Simulation summary

With r²SCAN, we obtain for Li3Mg13 (Amm2) a ⟨q_Bader⟩(Li) of 0.84 e.
With r²SCAN, we obtain for Fe4Ir15Mn (P4/mmm) a ⟨q_Bader⟩(Mn) of 1.03 e, a ⟨q_Bader⟩(Fe) of 0.92 e and a ⟨q_Bader⟩(Ir) of -0.31 e.
Calculations on CoTh (Cmcm) with r²SCAN yield a ⟨q_Bader⟩(Th) of 1.17 e and a ⟨q_Bader⟩(Co) of -1.17 e.
With r2SCAN+U, we obtain for Cu2Fe3O24P6V (P1) a ⟨q_Bader⟩(Cu) of 1.38 e, a ⟨q_Bader⟩(Fe) of 2.07 e, a ⟨q_Bader⟩(V) of 2.45 e, a ⟨q_Bader⟩(P) of 3.90 e and a ⟨q_Bader⟩(O) of -1.45 e.
With r2SCAN+rVV10, we obtain for C12H18F12FeN6Sb2 (R-3) a ⟨q_Bader⟩(Fe) of 1.46 e, a ⟨q_Bader⟩(Sb) of 3.39 e, a ⟨q_Bader⟩(C) of 0.52 e, a ⟨q_Bader⟩(N) of -1.36 e, a ⟨q_Bader⟩(H) of 0.13 e and a ⟨q_Bader⟩(F) of -0.73 e.
Calculations on ordered Mg2IrGe0.5Si0.5 (P-6m2) with r²SCAN yield a ⟨q_Bader⟩(Mg) of 1.56 e, a ⟨q_Bader⟩(Ir) of -3.10 e, a ⟨q_Bader⟩(Ge) of -0.21 e and a ⟨q_Bader⟩(Si) of 0.17 e.
With r²SCAN, we obtain for L11 PdPt (R-3m) a ⟨q_Bader⟩(Pd) of 0.10 e and a ⟨q_Bader⟩(Pt) of -0.10 e.
With r²SCAN, we obtain for AlHfPtTc (F-43m) a ⟨q_Bader⟩(Hf) of 1.69 e, a ⟨q_Bader⟩(Tc) of -1.18 e, a ⟨q_Bader⟩(Pt) of -2.29 e and a ⟨q_Bader⟩(Al) of 1.78 e.